formula & space group & method & formation energy [eV atom⁻¹] \\
\hline
YBi2SbTe6 & P4/mmm & r²SCAN+rVV10 & -0.3 \\